{"formula": "Sc2SiO5", "sg": "I4_1/amd", "case": "neutral O vacancy (4-fold site), 32-atom simulation cell, with respect to the elemental phases", "xc": "BEEF-vdW", "remark": "doubtful: it includes the strain energy of another functional's geometry", "E_f [eV]": 6.75}
{"formula": "α-TeO2", "case": "W substitutional on Te, 1/8 substitution", "xc": "GGA-PBEsol", "remark": "doubtful: differences from other cells or methods may come from unequal k-meshes, smearings or other settings", "highest spin moment of any atom [μB]": 0.767}
{"formula": "Sc4Sb2PS", "sg": "P2/m", "case": "neutral Sb vacancy (site 1 of 2), 32-atom simulation cell, with respect to the elemental phases", "xc": "HSE", "remark": "doubtful: it includes the strain energy of another functional's geometry", "E_f [eV]": 2.75}
{"formula": "Co2CuAl2", "sg": "I4/mmm", "case": "neutral Cu vacancy, 25-atom cell", "xc": "PBEsol+DMFT", "maximum long-time d-shell magnetic moment in the paramagnetic phase [μB]": 0.587, "maximum short-time (τ = 0) d-shell moment [μB]": 1.479}